{"formula": "LiTlHgTe2 (lithium thallium mercury telluride)", "sg": "C2/m", "xc": "r²SCAN+SOC", "electron effective mass [m_e]": 0.20}
{"formula": "Pd-Cu-Al compound Pd2CuAl3", "sg": "P4/mmm", "xc": "PBEsol", "bulk modulus [GPa]": 156}
{"formula": "Cs2LiPO4", "sg": "Cmc21", "case": "neutral interstitial H atom (H_i), 32-site supercell", "xc": "MS-B86bl", "net spin moment of the cell [μB]": 1}
{"formula": "C15 NbCo2", "case": "substitutional Ag on the Co site (Ag_Co), sublattice concentration 1/16", "xc": "LDA", "density of states within about 0.4 eV of the Fermi level [states/eV per atom]": 1.517}
{"formula": "AgInZrTe3", "sg": "P21/m", "case": "(010) surface, 10.2 Å film", "xc": "PBEsol", "surface energy [J/m2]": 0.46}
{"formula": "CoPdGe2Si2", "sg": "R3m", "case": "(11-20) slab, film thickness 7.9 Å", "xc": "vdW-DF-cx", "remark": "doubtful: it includes the strain energy of another functional's geometry", "surface energy [J/m2]": 1.28}
{"formula": "ordered In0.5Al0.5As0.625Sb0.375", "sg": "Cm", "case": "substitutional S on the As site (S_As) (site 3 of 5), sublattice concentration 1/10", "xc": "PBEsol", "remark": "doubtful: it relaxed to a cell whose proportions differ from the given one's by over 8%", "substitution energy [eV]": -0.26}
{"formula": "ordered Hf0.25Zr4.75Ga3O", "sg": "Amm2", "xc": "r2SCAN", "density of states within about 0.4 eV of the Fermi level [states/eV per atom]": 0.545}
{"formula": "La-Ir-Zn compound LaIrZn", "sg": "Pnma", "case": "neutral vacant La site (Va_La), 24-site supercell", "xc": "r2SCAN", "mean outward shift of the defect site's first shell of neighbours [Å]": -0.049, "largest shift of a host atom [Å]": 0.185}
{"formula": "Ta-Ni-Al compound TaNi3Al2", "sg": "P4/mmm", "xc": "LAK", "density of states within about 0.4 eV of the Fermi level [states/eV per atom]": 0.651}
{"formula": "Ni-Ag-In compound NiAgIn2", "sg": "Imm2", "case": "(010) slab, film thickness 8.6 Å", "xc": "HSE06", "remark": "doubtful: the cells may differ in a second way, such as a distortion that only some of them made, so their differences needn't come from the stated change", "work function [eV]": 3.84}
{"formula": "Ta-Ru-Pd compound Ta2Ru3Pd3", "sg": "Pmmm", "case": "substitutional Zn on the Pd site (Zn_Pd) (next to 2 Pd, 6 Ru and 4 Ta), sublattice concentration 1/12", "xc": "r²SCAN+rVV10", "substitution energy [eV]": 0.11}
{"formula": "Co2ZrSi2 (cobalt zirconium silicide)", "sg": "I4/mmm", "case": "substitutional Hf on the Co site (Hf_Co), sublattice concentration 1/10", "xc": "PBEsol", "substitution energy [eV]": 2.19}
{"formula": "Ba3SSe2", "sg": "P-3m1", "case": "Br substituting for S, 1 in 4", "xc": "PBEsol", "substitution energy [eV]": 0.37}
{"formula": "In2Ta2CO7", "sg": "P1", "case": "pair in the middle configuration", "xc": "PBEsol", "remark": "doubtful: the cell isn't fully relaxed", "net spin moment of the cell [μB]": 2, "largest spin moment on one atom [μB]": 0.863, "interaction energy of the pair (negative for attraction) [eV]": -0.182}
{"formula": "wolframite-type InVO4", "sg": "P2/c", "case": "Bi substituting for In, 1 in 4", "xc": "HSE06", "substitution energy [eV]": 1.33}
{"formula": "Sc-Hf-Sn compound ScHfSn", "sg": "P4/nmm", "xc": "r2SCAN", "lattice constant a [Å]": 4.232, "lattice constant c [Å]": 7.814, "density [g/cm³]": 8.119, "mean distance to the nearest neighbour [Å]": 3.008, "shortest distance between two atoms [Å]": 2.993}
{"formula": "Ti-Rh-Al compound TiRh2Al", "sg": "I4/mmm", "xc": "PBEsol", "elastic constant C13 [GPa]": 173.8, "elastic constant C33 [GPa]": 296.4, "elastic constant C44 [GPa]": 110.0, "Poisson's ratio (Hill average)": 0.303, "longitudinal speed of sound in a polycrystal [km/s]": 6.420, "transverse speed of sound in a polycrystal [km/s]": 3.415}
{"formula": "ordered MoS0.25Se0.75Te", "sg": "P1", "case": "neutral vacant Te site (Va_Te) (site 2 of 4), 24-atom cell, μi = μi(pure element)", "xc": "HSE06", "remark": "doubtful: it includes the strain energy of another functional's geometry", "formation energy [eV]": 2.50}
{"formula": "Ba-Ni-Ga compound BaNiGa3", "sg": "I4mm", "case": "(100) slab, film thickness 6.6 Å", "xc": "HSE06", "density of states within about 0.2 eV of the Fermi level [states/eV per atom]": 0.566}
{"formula": "V2WSi2 (vanadium tungsten silicide)", "sg": "P4/mbm", "xc": "HISS", "density of states within about 0.4 eV of the Fermi level [states/eV per atom]": 0.396}
{"formula": "AgSn2Sb (silver tin antimonide)", "sg": "R-3m", "case": "(11-20) slab, film thickness 4.2 Å", "xc": "SCAN+rVV10", "work function [eV]": 4.58}
{"formula": "Lu3ScCS3", "sg": "Amm2", "xc": "PBEsol", "density of states within about 0.4 eV of the Fermi level [states/eV per atom]": 0.274, "energy of mixing from Sc4CS3 and Lu4CS3 in the Cmmm structure [meV/atom]": 11.52}
{"formula": "Ag-Au-Cu-Sn compound Ag5Au3CuSn2", "sg": "Cm", "xc": "PBEsol", "formation energy [eV/atom]": 0.00}
{"formula": "AuSnSb (gold tin antimonide)", "sg": "P213", "case": "(001) slab, film thickness 6.6 Å", "xc": "WC", "theoretical band gap [eV]": 0.00}
{"formula": "Ti3Ta3V2C4 (titanium tantalum vanadium carbide)", "sg": "P3m1", "case": "substitutional Mo on the Ta site (Mo_Ta) (site 2 of 3), sublattice concentration 1/12", "xc": "r²SCAN+rVV10", "density of states within about 0.4 eV of the Fermi level [states/eV per atom]": 0.554, "spin polarisation near the Fermi level [%]": 23.92, "net spin moment of the cell [μB]": 15.14, "largest spin moment on one atom [μB]": 1.971}
{"formula": "BaTa2Se5S", "sg": "Cm", "xc": "r2SCAN", "remark": "doubtful", "electron effective mass [m_e]": 0.99}
{"formula": "BaCu4P2 (barium copper phosphide)", "sg": "C2/m", "case": "substitutional Se on the P site (Se_P), sublattice concentration 1/10", "xc": "HISS", "density of states within about 0.4 eV of the Fermi level [states/eV per atom]": 0.207}
{"formula": "HfTiMn2Cu8Ga4", "sg": "I4/mmm", "xc": "PBEsol", "magnetic moment [μB/atom]": 0.47}
{"formula": "Sc2CrC2 (scandium chromium carbide)", "sg": "C2/m", "case": "substitutional Nb on the Sc site (Nb_Sc) (4-fold site), sublattice concentration 1/12", "xc": "HSE06", "density of states within about 0.4 eV of the Fermi level [states/eV per atom]": 0.374}
{"formula": "CoGa2", "sg": "I4/mmm", "case": "(100) surface, 4.0 Å film", "xc": "r2SCAN", "mean distance to the nearest neighbour [Å]": 2.355, "distance between the film's outermost nuclei [Å]": 2.684, "shortest distance between two atoms [Å]": 2.304}
{"formula": "Sc5SiS5", "sg": "C2/m", "case": "substitutional Hf on the Sc site (Hf_Sc) (site 1 of 3), sublattice concentration 1/20", "xc": "PET-MAD-S 1.6 (machine-learned potential)", "substitution energy [eV]": 0.85}